Calculated properties

Calculations on polar orthorhombic (Pca21) ZrO2 with Al on 12.5% of the cation sites and F on 6.25% of the anion sites (stress-free, one quasi-random Zr28Al4O60F4 cell, uniform polarization reversal through the tetragonal structure) with r²SCAN+rVV10 (remark: the polar phase is strongly distorted; a more distorted form of the stress-free polar phase is lower) yield an average anion displacement relative to the cations of 0.311 angstrom and a Z* of an anion averaged over its travel of -1.83 e.
With HSE06, we obtain for an adatom of Sb on free-standing monolayer 2H-MoSe2 (remark: not checked against measurements) a neutral-state formation energy with the Sb chemical potential set to elemental solid Sb of 2.45 eV.
Calculations on a vacuum-separated HfO₂ (111) slab containing 5 cation planes and constructed from the non-centrosymmetric orthorhombic structure (space group Pca2_1) (polar direction c, 3 O → 2 N exchanges at a density of 1 per 45 Å² on each side) with r²SCAN+rVV10 (remark: not checked against measurements) yield an average bond length of 4-fold coordinated O at the positive polar surface of 2.29 angstrom and an average Bader charge on O atoms bonded to 4 cations at the positively polarized surface of -1.37 e.
Calculations on the Ge(Y) defect in cubic O₃Y₂ (charge +1, on the Y site with 6 O at 2.25 to 2.33 Å, atom: O with 3 Y at 2.16 to 2.18 Å and 1 Ge at 2.79 Å, 2.8 Å from the defect) with PBEsol ΔSCF on r²SCAN geometries (remark: such values missed their lab check) yield a change in oxygen 1s binding energy from its perfect-crystal value of -0.23 eV.
Calculations on a Ga atom (bonded to 4 O; 3.59 Å from the defect) at an O vacancy holding one H (charge +1; as H on metal; the missing O was bonded to 3 In and 1 Ga; nearest metals In at 2.2 Å, Ga at 2.3 Å, In at 2.3 Å, In at 2.7 Å and Ga at 3.6 Å) in amorphous InGaZnO4 with r2SCAN (remark: not checked against measurements; a learned potential made the glass; without the cell's charged background, about 0.2 eV higher per unit of positive charge; with the core hole its sign may differ) yield a Ga 1s XPS binding energy shift (initial-state approximation) referenced to the mean of all Ga sites in the defect-free film of 0.28 eV and an initial-state Ga 1s core-level binding energy shift relative to the same atom in the defect-free structure of -0.06 eV.
Calculations on ZnO (P63mc) with Ga on 2.08% of the Zn sites (8.8×10²⁰ cm⁻³) (periodic array of neutral dopants, at the undoped r2SCAN lattice, no spin-orbit coupling) with TASK on r²SCAN geometries (remark: not checked against measurements) yield an εF − εc for rigid undoped-host bands at matched electron concentration of 0.979 eV and a rigid-band density of states at the Fermi level of the undoped host at the same electron concentration of 1.7e+21 per eV per cm³.
Calculations on the reaction O-Hf(C5H5)(NMe2)2* + HCOOH → O-Hf(C5H5)(NMe2)(O2CH)* + HNMe2 (co-reactant's ligand exchange; following O-H* + HfCp(NMe2)3 → O-Hf(C5H5)(NMe2)2* + HNMe2; the grafted Hf is bonded to one O of the surface) on α-cristobalite SiO2(101) with 4.9 single silanols per nm² (1.63 nm² cell) with r²SCAN+rVV10 yield a zero-point vibrational contribution to the activation energy out of the adsorbed precursor state of -0.03 eV, a ZPE correction to the transition state energy, referenced to the separated reactants of 0.01 eV, a ΔZPE_ads before reaction of 0.03 eV and a ΔZPE of reaction (separated reactants → separated products) of 0.00 eV.
Calculations on AlO adsorbed on W(110) with r²SCAN+rVV10//rev-vdW-DF2 (remark: the same calculation in rev-vdW-DF2 missed its lab check) yield an energy of formation from Al(s), H₂O(g) and H₂(g) of -2.13 eV.
Calculations on an Al(Zr)-V(O) pair in m-O₂Zr (charge -1, on the O site with 4 Zr at 2.15 to 2.27 Å, atom: Al with 5 O at 1.85 to 2.01 Å, part of the defect) with PBEsol ΔSCF on r²SCAN geometries (remark: such values missed their lab check, which had only other elements) yield an Al 2p core-level binding energy shift relative to substitutional Al on the Zr site in charge state -1 of -0.25 eV.
With r2SCAN, we obtain for an O atom (bonded to 1 In and 3 Zn; 3.17 Å from the defect) at interstitial H (charge -1; as H on metal; nearest metals Zn at 1.7 Å, Zn at 1.7 Å, In at 2.7 Å, In at 3.0 Å and Zn at 3.0 Å) in amorphous In-Zn oxide (In:Zn = 1:5) (remark: not checked against measurements; a learned potential made the glass; usually not the lowest form at this charge; without the cell's charged background, about 0.2 eV higher per unit of positive charge; with the core hole its sign may differ) an O 1s XPS binding energy shift (initial-state approximation) referenced to the mean of all O sites in the defect-free film of 0.33 eV and an initial-state O 1s core-level binding energy shift relative to the same atom in the defect-free structure of 0.13 eV.
Calculations on an N atom (bonded to H and 2 C, and to Al of the surface) of intact adsorbed HNMe2 on a-Al₂O₃ with OH coverage of 7.2 nm⁻² (0.90 nm⁻² coverage) with r²SCAN on r²SCAN+rVV10 geometries (remark: one small patch, and a learned potential made the glass; the surface is metastable, as it has a lower form) yield a ground-state Bader charge of N of -1.25 e, a Bader charge of N with the core hole (hole charge included) of -1.23 e and a Bader electron gain ΔN of the adsorbate in response to core ionization (overestimates the transferred charge) of 0.12.
Calculations on H2 adsorbed on a full inhibitor layer of acetic acid (bound by AcOH + OH* → C2H3O2* + H2O; 5.7 per nm²) on wurtzite CoO(0001) with 5.7 bridging OH per nm² (a model of cobalt's native oxide) (1.40 nm² cell) with r²SCAN+rVV10 (remark: this method missed its lab check on layers' densities and losses) yield a molecular adsorption energy, E(surface + molecule) − E(surface) − E(molecule) of -0.08 eV.
Calculations on the reaction RuO4 → RuO3* + O* at a full inhibitor layer of ethanethiol (bound by EtSH → C2H5S* + ½ H2; 6.1 per nm²), less one molecule per cell, on bare Cu(111) (1.48 nm² cell, gas at 10 Pa) with transition-state theory on r²SCAN+rVV10 (remark: not checked against measurements; from a constrained structure, not a true saddle; with estimated vibrations) yield an Arrhenius activation energy Ea with the adsorbed state as initial state, T = 250 °C of 0.59 eV, a log10 of the pre-exponential factor for the reaction from the adsorbed state in s⁻¹ at 250 °C of 13.2, a log10 of the surface reaction rate constant relative to the adsorbed state, k in s⁻¹, T = 250 °C of 7.5, a log10 kr (reverse reaction, kr in s⁻¹) at 250 °C of 12.2 and a log10 of the forward rate per site in s⁻¹ at 250 °C, ignoring the reverse reaction of 4.3.
With r2SCAN, we obtain for F occupying the oxygen site in amorphous 1:1:4 In-Ga-Zn oxide (charge +1, as a fluoride ion, with F bonded to Zn at 2.04 Å, Zn at 2.09 Å, In at 2.22 Å) (remark: a learned potential made the glass) a highest harmonic frequency from a partial Hessian of the defect atoms only of 378 cm⁻¹ and an AIM charge q(F) of that atom of -0.80 e.
Calculations on the aqueous cleavage of the Si-C bond of Si(OH)3-C≡CH (a cluster model of a low-k film, as made or after a plasma) by F⁻ (extra explicit waters: 3, etchant: 1 M, mechanism: associative) with B3LYP-D4/C-PCM (remark: this method missed its lab check; B3LYP-D4 and ωB97M-V disagree, so the saddle may be misplaced) yield a ΔG(lower → upper point) at T = 25 °C using the barrier-determining pair from ωB97M-V of 86.5 kJ/mol.
With ωB97M-V//ωB97X-D3(BJ), we obtain for gaseous B(allyl)Cl2 (name: (allyl)dichloroborane) a C 2p contribution to the orbital from which the electron is removed in vertical ionisation of 88 % and a r.m.s. radius of the orbital that loses an electron on vertical ionisation of 1.6 angstrom.
With r2SCAN, we obtain for an O atom (bonded to 1 In and 3 Zn; 3.55 Å from the defect) at interstitial H (charge +1; as a hydroxyl; nearest metals Zn at 2.3 Å, Zn at 2.4 Å, Ga at 2.5 Å, In at 2.9 Å and In at 2.9 Å) in amorphous In-Ga-Zn-O (In:Ga:Zn = 2:1:3) (remark: not checked against measurements; a learned potential made the glass; without the cell's charged background, about 0.2 eV higher per unit of positive charge; with the core hole its sign may differ) an O 1s XPS binding energy shift (initial-state approximation) referenced to the mean of all O sites in the defect-free film of -0.12 eV and an initial-state O 1s core-level binding energy shift relative to the same atom in the defect-free structure of -0.10 eV.
Calculations on the elementary step CH₃C(CH₂)N* → CH₃C(CH)N* + H* on Si-terminated MoSi₂(101̄1) (hexagonal phase) with harmonic transition-state theory on r²SCAN+rVV10//rev-vdW-DF2 (remark: the same calculation in rev-vdW-DF2 missed its lab check on barriers) yield a log10 k_fwd (s⁻¹) at 200 °C of 5.1, a log10 k_fwd (s⁻¹) at 300 °C of 6.5, a log10 k_fwd (s⁻¹) at 400 °C of 7.4 and a log10 kb (s⁻¹ per site, unit coverages) at 300 °C of 2.4.
With r2SCAN, we obtain for W→Al substitution (W in place of Al) at the Σ3 (112)[11̄0] symmetric tilt GB in CsCl-structure RuAl (segregation site: most open Al, boundary area per solute atom = 0.87 nm²) (remark: not checked against measurements; the host has moments that may be an artifact) a segregation energy from substitutional solution in the RuAl bulk (negative when the solute is bound) of -0.26 eV.
With BEEF-vdW on rescaled rev-vdW-DF2 geometries, we obtain for Sb in place of one Rh atom in the top plane of the stepped Rh(211) surface (remark: the same calculation in rev-vdW-DF2 missed its lab check on pure metals) an energy change on replacing one rhodium atom with antimony drawn from gaseous SbH₃ less 3/2 H₂, the removed atom going to solid rhodium of -3.85 eV and an energy change on moving the impurity to this site from an equivalent site 4.5 Å below the surface of -2.17 eV.
With r2SCAN, we obtain for grain-boundary diffusion of the Al self-interstitial atom in CsCl-type RhAl along the Σ3 (112) symmetric [11̄0] tilt boundary (remark: not checked against measurements) an Em along [11̄0] of 0.46 eV.
Calculations on the band of the bend of SiH bonded to two Cl and Si (the lower in wavenumber of 2 such; one mode per cell) at the reacting site after the step SiH2Cl2(g) → SiHCl2* + H* (at the two atoms of one dimer (bare Si and bare Si)) on clean Si(001)-2×1 (2.4 nm² cell) with PBEsol (remark: not checked against measurements; the product may have lower forms) yield a per-cell infrared absorption intensity for light polarized normal to the surface of 68 km/mol.
Calculations on the MoO₂Br₂ + NH₃ → MoO(NH₂)(OH)Br₂ addition transition state in the gas phase (reaction path with 2S+1 = 1) with ωB97X-D3(BJ) yield an imaginary frequency magnitude of 1195 cm⁻¹ and a Hirshfeld charge of the first reactant fragment of -0.05 e.
Calculations on gaseous MgF2 (name: magnesium difluoride) with binary-encounter-Bethe (BEB) theory on Hartree-Fock orbitals with an ωB97M-V threshold (remark: not checked against measurements; its ionization threshold is unsure; may be too high, from the shift of the highest orbital) yield a rate coefficient for ionization by electron impact (Maxwell–Boltzmann distribution, k_BT_e = 2 eV) of 3.2e-17 m³/s, a rate coefficient for ionization by electron impact (Maxwell–Boltzmann distribution, k_BT_e = 3 eV) of 4.1e-16 m³/s, a rate coefficient for ionization by electron impact (Maxwell–Boltzmann distribution, k_BT_e = 5 eV) of 3.8e-15 m³/s and a rate coefficient for ionization by electron impact (Maxwell–Boltzmann distribution, k_BT_e = 10 eV) of 2.5e-14 m³/s.
With r2SCAN, we obtain for N on O's site in amorphous In-Ga-Zn oxide (In:Ga:Zn = 1:1:2) (charge -1, as a nitride ion, with N bonded to Ga at 1.87 Å, Zn at 1.89 Å, Zn at 1.95 Å, Zn at 2.00 Å) (remark: a learned potential made the glass) a highest harmonic frequency from a partial Hessian of the defect atoms only of 696 cm⁻¹ and an AIM charge q(N) of that atom of -1.57 e.
With scalar-relativistic r²SCAN, we obtain for a two-atom system of uncharged Ga and As in free space (lowest electronic state identified) an E_HOMO at R = 1.2 Å of -7.18 eV, an E_HOMO at R = 1.3 Å of -6.89 eV, an E_HOMO at R = 1.4 Å of -6.62 eV, an E_HOMO at R = 1.5 Å of -6.38 eV, an E_HOMO at R = 1.6 Å of -6.16 eV and an E_HOMO at R = 1.8 Å of -5.78 eV.
Calculations on a two-atom system of uncharged K and Zr in free space (lowest electronic state identified) with scalar-relativistic r²SCAN yield an E_HOMO at R = 2 Å of -3.01 eV, an E_HOMO at R = 2.2 Å of -3.00 eV, an E_HOMO at R = 2.4 Å of -2.98 eV, an E_HOMO at R = 2.6 Å of -2.96 eV and an E_HOMO at R = 2.8 Å of -2.87 eV.
Calculations on the gas-phase reaction ZrCl3(NHEt) → ZrCl3 + NHEt with a collision-limit estimate on ωB97M(2)//PBE0-D3(BJ) (remark: not checked against measurements) yield a log10 of the upper limit to the high-pressure-limit rate constant (s⁻¹) at 200 °C of -25.4, a log10 of the upper limit to the high-pressure-limit rate constant (s⁻¹) at 300 °C of -17.7 and a log10 of the upper limit to the high-pressure-limit rate constant (s⁻¹) at 400 °C of -12.3.
Calculations on the reaction Si-O + HCl → Si-Cl + H-O of one molecule with one Si-O bond in porous OSG low-k dielectric (SiCOH) with Si:CH3 = 3:2 (represented by Si₂₇C₁₈O₄₅H₅₄) (for one representative 1.61 Å Si–O bond, attacked Si coordinated by 4 O, leaving O by 2 Si, Si–O–Si angle 149°) with PBE0-D3(BJ) on r²SCAN+rVV10 geometries (remark: not checked against measurements; the glass is a bond-switching model) yield a ΔE(free molecule + empty glass → pre-reaction complex) of -0.42 eV.
Calculations on Ir(CH₂CHCH₂)* → Ir* + CH₂CHCH₂* on the Al/Ir-terminated (110) surface of IrAl with r²SCAN+rVV10//rev-vdW-DF2 (remark: this method puts whole depositions too far uphill) yield a reaction energy relative to isolated adsorbed species, without coadsorbate interactions of 0.64 eV.
With scalar-relativistic LDA, we obtain for a two-atom system of uncharged K and Lu in free space (lowest electronic state found, unrestricted calculation) (remark: unlike r2SCAN's) a net number of unpaired electrons at 0.4 Å of 0.00, a net number of unpaired electrons at 1.1 Å of 2, a net number of unpaired electrons at 1.2 Å of 2, a net number of unpaired electrons at 1.3 Å of 2 and a net number of unpaired electrons at 1.4 Å of 2.
Calculations on interstitial O in amorphous In-Ga-Zn oxide (In:Ga:Zn = 3:1:1) (at a site where it rests at charge 0 as a peroxide ion, with O bonded to In at 2.11 Å, In at 2.11 Å, and O bonded to Zn at 2.06 Å, In at 2.15 Å) with DD-PBE0 (remark: a learned potential made the glass; not checked against measurements, and a related check on crystals missed; a single hole may be bound too weakly; one site in one model; a lower form of another sort isn't counted) yield an effective correlation energy U_eff of -1.50 eV.